Simulation summary

Calculations on Br1 Hg1 I1 O2 Pb2 [Cm] with r2SCAN+rVV10 shifted to the HSE06 gap yield a refractive index extrapolated to infinite wavelength of 2.40, an ε_inf of 5.74, a refractive index at a wavelength of 589 nm of 2.53, an optical birefringence (λ → ∞) of 0.156, a birefringence (λ = 589 nm) of 0.191 and an Abbe no. of 13.
Calculations on Sr2MnTe3 [Pnma] with r2SCAN+rVV10 shifted to the HSE06 gap yield a refractive index extrapolated to infinite wavelength of 2.53, an ε_inf of 6.39, a refractive index at a wavelength of 589 nm of 2.78, an optical birefringence (λ → ∞) of 0.013, a birefringence (λ = 589 nm) of 0.017 and a direct absorption edge (α = 1 μm⁻¹) of 2.56 eV.
Calculations on cubic distrontium silicide with r2SCAN shifted to the HSE06 gap yield a refractive index extrapolated to infinite wavelength of 3.13, an ε_inf of 9.80, a refractive index at a wavelength of 589 nm of 3.79, a direct absorption edge (α = 1 μm⁻¹) of 0.78 eV, a theoretical absorption onset energy minus bandgap of 0.01 eV and a direct absorption edge (α = 10 μm⁻¹) of 2.08 eV.
Calculations on B12 H12 Th1 [Cc] with r2SCAN shifted to the HSE06 gap yield a refractive index extrapolated to infinite wavelength of 2.54, an ε_inf of 6.45, a refractive index at a wavelength of 589 nm of 1.55, an optical birefringence (λ → ∞) of 0.246, a birefringence (λ = 589 nm) of 0.247 and a direct absorption edge (α = 1 μm⁻¹) of 1.06 eV.
Calculations on Bi2 Cl9 Cs2 K1 [P321] with r2SCAN+rVV10 shifted to the HSE06 gap yield a refractive index extrapolated to infinite wavelength of 1.88, an ε_inf of 3.54, a refractive index at a wavelength of 589 nm of 1.95, an optical birefringence (λ → ∞) of 0.001, a birefringence (λ = 589 nm) of 0.000 and an Abbe no. of 19.
Calculations on Cu1 F8 Li5 [R-3m] with r2SCAN shifted to the HSE06 gap yield a refractive index extrapolated to infinite wavelength of 1.50, an ε_inf of 2.25, a refractive index at a wavelength of 589 nm of 1.53, an optical birefringence (λ → ∞) of 0.015, a birefringence (λ = 589 nm) of 0.017 and an Abbe no. of 23.
With r2SCAN+rVV10 shifted to the HSE06 gap, we obtain for C16H12N2 [P21/c] a refractive index extrapolated to infinite wavelength of 2.05, an ε_inf of 4.20, a refractive index at a wavelength of 589 nm of 2.24, an optical birefringence (λ → ∞) of 0.801, a birefringence (λ = 589 nm) of 1.095 and a direct absorption edge (α = 1 μm⁻¹) of 2.95 eV.
Experimentally, NaB3O3(OH)4 (C2/c) has a refractive index of 1.429 (ameghinite, single crystal, at 589 nm, least principal value). With r2SCAN shifted to the HSE06 gap, we obtain for NaB3O3(OH)4 [C2/c] a refractive index extrapolated to infinite wavelength of 1.50, an ε_inf of 2.25, a refractive index at a wavelength of 589 nm of 1.51, an optical birefringence (λ → ∞) of 0.093, a birefringence (λ = 589 nm) of 0.095 and an Abbe no. of 88.
With r2SCAN+rVV10 shifted to the HSE06 gap, we obtain for C5H11NNiO7S [P21] a refractive index extrapolated to infinite wavelength of 1.65, an ε_inf of 2.73, a refractive index at a wavelength of 589 nm of 1.67, an optical birefringence (λ → ∞) of 0.057, a birefringence (λ = 589 nm) of 0.063 and an Abbe no. of 52.
With r2SCAN+rVV10 shifted to the HSE06 gap, we obtain for KAgB2Br8 [R-3] a refractive index extrapolated to infinite wavelength of 1.90, an ε_inf of 3.59, a refractive index at a wavelength of 589 nm of 1.93, an optical birefringence (λ → ∞) of 0.009, a birefringence (λ = 589 nm) of 0.010 and an Abbe no. of 33.
With r2SCAN+rVV10 shifted to the HSE06 gap, we obtain for K1 Mn1 S3 Y1 [Cmcm] a refractive index extrapolated to infinite wavelength of 2.18, an ε_inf of 4.76, a refractive index at a wavelength of 589 nm of 2.29, an optical birefringence (λ → ∞) of 0.186, a birefringence (λ = 589 nm) of 0.247 and an Abbe no. of 13.
Calculations on Br2 Cl1 Hg1 K1 [P21/m] with r2SCAN+rVV10 shifted to the HSE06 gap yield a refractive index extrapolated to infinite wavelength of 1.87, an ε_inf of 3.49, a refractive index at a wavelength of 589 nm of 1.92, an optical birefringence (λ → ∞) of 0.158, a birefringence (λ = 589 nm) of 0.175 and an Abbe no. of 20.